DFT results

Within r²SCAN, a Ga atom (with a share of the trapped electrons; neighbours O at 1.86, 1.88 and 1.97 Å; nearest metal Zn at 2.32 Å; 2.62 Å from the defect) at an O vacancy holding one H (charge -1; as H on metal; the missing O was bonded to 1 Ga and 2 Zn; nearest metals Zn at 1.9 Å, Ga at 2.0 Å, Zn at 2.1 Å, Ga at 2.6 Å and Zn at 2.9 Å) in glassy InGaZnO4 (remark: a learned potential made the glass; metals trap two of the electrons, and in HSE06 such forms are almost never as stable as charge +1; includes a lasting rearrangement of the glass) is found to have an excess s-electron population in the atomic sphere over that of the same atom in the absence of the defect of 0.13.